HSE06 ΔSCF on r2SCAN geometries gives interstitial C in α-quartz SiO2 [P3221] (charge 0, atom: C with 1 O at 1.24 Å and 2 Si at 1.87 Å, part of the defect) (remark: such values missed their lab check) a C 1s core-level binding energy shift relative to substitutional C on the Si site in charge state 0 of -6.02 eV.

r2SCAN ΔSCF on r2SCAN+rVV10 geometries predicts that a C atom (in C4F5; bonded to 2 F and C, and to O of the surface) of reacted hexafluorobutadiene (split into C4F5 (on Hf and O) and F (on Hf)) on bare monoclinic-phase HfO₂ (-111) substrate (coverage 0.76 per nm²) (remark: not checked against measurements; other products may be lower) has a C 1s core-level shift (CLS) from the line of C with bonds to 2 F and to C in gas-phase C₄F₆ of 0.48 eV, a C 1s BE shift due to initial-state effects (ref. C bound to 2 F and C in C₄F₆ vapour) of 1.18 eV and a core-hole screening contribution to the C 1s binding energy shift with respect to C bound to 2 F and another C in gaseous C₄F₆ of -0.70 eV.

HSE06 ΔSCF on r2SCAN+rVV10 geometries gives a C atom (bonded to 3 H and N; one of 2 alike) of intact adsorbed HNMe2 on bare (0001) surface of α-Al₂O₃ (coverage 0.73 per nm²) (remark: not checked against measurements) a core-level C 1s binding-energy shift (relative to C bonded to 3 H and N in gaseous HNMe2) of 0.33 eV.

RPBE ΔSCF on r2SCAN+rVV10 geometries gives a C atom (in C8H10O2Ru; bonded to O and Ru, and to 3 Mo of the surface; one of 2 alike) of the adsorbed product of the step Ru(dmbd)(CO)3 → Ru(dmbd)(CO)2* + CO* (dmbd = 2,3-dimethylbutadiene) on bare Mo(110) slab (coverage 0.89 per nm²) (remark: not checked against measurements; the product may have lower forms) a C 1s CLS with the bare-surface work function added, vs. gaseous Ru(dmbd)(CO)₃ (C site bonded to O and Ru) of -3.64 eV.

RPBE ΔSCF on r2SCAN+rVV10 geometries predicts that a C atom (in C10H10ClHf; bonded to H, 2 C and Hf, and to Ru of the surface; one of 2 alike) of reacted HfCp2Cl2 (split into C10H10ClHf (on Ru) and Cl (on Ru)) on bare Ru(0001) slab (coverage 0.99 per nm²) (remark: not checked against measurements; other products may be lower) has a core-level C 1s binding-energy shift (relative to C bonded to H, 2 C and Hf in gaseous HfCp2Cl2, after adding the adsorbate-free surface's work function) of -0.97 eV.

r2SCAN ΔSCF on r2SCAN+rVV10 geometries gives a C atom (in CO; bonded to O, and to 2 Si of the surface) of reacted CO (inserted into a surface Si-Si bond) on H-terminated Si(100)-(2×1) (one H per dimer atom) (coverage 0.85 per nm²) (remark: not checked against measurements; other products may be lower; less sure, as electrons probably drifted into a level that the hole pulls down) a ΔEB(C 1s) relative to O-bonded C in CO gas of -6.14 eV and a final-state component ΔE_final of the C 1s shift from C bonded to O in CO gas of -5.59 eV.

PBEsol ΔSCF on r2SCAN+rVV10 geometries predicts that a C atom (bonded to O and Co, and to 2 Ru and Al of the surface; one of 3 alike) of intact adsorbed dicobalt hexacarbonyl tert-butylacetylene on pristine RuAl(110) (coverage 1.00 per nm²) (remark: not checked against measurements; at best metastable, as a reacted form is lower) has a core-level C 1s binding-energy shift (relative to C bonded to O and Co in gaseous CCTBA, after adding the adsorbate-free surface's work function) of -2.86 eV.

r2SCAN ΔSCF on r2SCAN+rVV10 geometries predicts that a C atom (in C2H5; bonded to 2 H and C, and to Ga of the surface) of reacted AlEt3 (split into C4H10Al (on O) and C2H5 (on Ga)) on pristine am-InGaZnO₄ surface (coverage 0.86 per nm²) (remark: not checked against measurements; one small patch, and a learned potential made the glass; other products may be lower) has a C 1s CLS (ref. C bonded to 2 H, C and Al in AlEt3 gas) of 0.37 eV, an initial-state part of the C 1s shift (relative to C bonded to 2 H, C and Al in gaseous AlEt3) of 1.56 eV and a final-state (screening) part of the C 1s shift (relative to C bonded to 2 H, C and Al in gaseous AlEt3) of -1.19 eV.

HSE06 ΔSCF on r2SCAN+rVV10 geometries predicts that a C atom (in C3H9Si; bonded to 3 H and Si; one of 3 alike) of the adsorbed product of the step O-H* + SiMe3(NMe2) → O-SiMe3* + HNMe2 on hydroxyl-terminated beta-Ga₂O₃ (010) surface carrying 5.8 OH/nm² at terminal sites and 5.8 OH/nm² at bridging sites (coverage 0.73 per nm²) (remark: not checked against measurements; the product may have lower forms) has a shift in carbon 1s binding energy from its value for C bonded to 3 H and one Si in N,N-dimethyltrimethylsilylamine vapour of -0.82 eV.

r2SCAN ΔSCF on r2SCAN+rVV10 geometries gives a C atom (bonded to 2 H, C and S) of intact adsorbed EtSH on hydroxyl-covered anatase TiO₂(001) with a terminal OH density of 4.7 × 10¹⁴ cm⁻² (coverage 0.78 per nm²) (remark: not checked against measurements; the real surface's full reconstruction is left out) a core-level C 1s binding-energy shift (relative to C bonded to 2 H, C and S in gaseous EtSH) of -0.66 eV, an initial-state part of the C 1s shift (relative to C bonded to 2 H, C and S in gaseous EtSH) of 0.73 eV and a final-state (screening) part of the C 1s shift (relative to C bonded to 2 H, C and S in gaseous EtSH) of -1.39 eV.

PBEsol ΔSCF on r2SCAN+rVV10 geometries predicts that a C atom (bonded to 2 H, C and S) of intact adsorbed EtSH on pristine NiAl(110) (coverage 1.08 per nm²) (remark: not checked against measurements) has a core-level C 1s binding-energy shift (relative to C bonded to 2 H, C and S in gaseous EtSH, after adding the adsorbate-free surface's work function) of -1.43 eV.

RPBE ΔSCF on r2SCAN+rVV10 geometries predicts that a C atom (bonded to 2 O and C, and to W of the surface) of intact adsorbed acetic acid on bare W(110) (coverage 0.88 per nm²) (remark: not checked against measurements; at best metastable, as a reacted form is lower) has a ΔBE(C 1s) vs. C bonded to 2 O and C in AcOH(g) after adding Φ of the adsorbate-free surface of -3.79 eV.

HSE06 ΔSCF on r2SCAN+rVV10 geometries gives a C atom (in C9H24N3Zr; bonded to 3 H and N; one of 3 alike) of the adsorbed product of the step O-H* + Zr(NEtMe)4 → O-Zr(NEtMe)3* + HNEtMe on hydroxylated (-111) surface of monoclinic ZrO₂ with 4.5 bridging OH groups per nm² (coverage 0.75 per nm²) (remark: not checked against measurements; the product may have lower forms) a C 1s binding energy shift relative to C bonded to 3 H and N in gas-phase TEMAZ of -0.77 eV.

r2SCAN ΔSCF on r2SCAN+rVV10 geometries predicts that a C atom (bonded to N and 2 C; 4.2 Å above the adsorbate-free surface's top heavy atom) of intact adsorbed benzotriazole on pristine TiN(100) (coverage 0.86 per nm²) (remark: not checked against measurements; the hole is probably overscreened in this small cell; a charge-transfer final state, so the main line may lie higher) has a core-level C 1s binding-energy shift (relative to C bonded to N and 2 C in gaseous benzotriazole, 1.36, 1.39 and 1.41 Å from its heavy neighbours, after adding the adsorbate-free surface's work function) of -2.58 eV and a final-state (screening) part of the C 1s shift (relative to C bonded to N and 2 C in gaseous benzotriazole, 1.36, 1.39 and 1.41 Å from its heavy neighbours, after adding the adsorbate-free surface's work function) of -2.48 eV.

r2SCAN ΔSCF on r2SCAN+rVV10 geometries gives a C atom (in C6H18HfN3; bonded to 3 H and N; C-N 1.46 Å) of the adsorbed product of the step Hf(NMe2)4 → Hf(NMe2)3* + NMe2* on pristine AlN(10-10) (coverage 1.08 per nm²) (remark: not checked against measurements; the product may have lower forms) a C 1s XPS peak shift in binding energy, with C bonded to 3 H and one N in vapor-phase Hf(NMe2)4 set to zero of -0.65 eV, an initial-state C 1s binding energy shift (vs. C bound to 3 H and N in gaseous TDMAH) of 0.54 eV and a final-state relaxation part of the C 1s chemical shift relative to C bonded to 3 H and one N in an isolated Hf(NMe2)4 molecule of -1.19 eV.

PBEsol ΔSCF on r2SCAN+rVV10 geometries predicts that a C atom (bonded to 3 H and O) of intact adsorbed MeOH on buckled-dimer Si₀.₅Ge₀.₅(100)p(2×2) surface without adsorbates (coverage 0.82 per nm²) (remark: not checked against measurements; one random arrangement of the alloy; less sure, as electrons probably drifted into a level that the hole pulls down) has a C 1s binding energy shift relative to C bonded to 3 H and O in gas-phase methanol of -0.63 eV.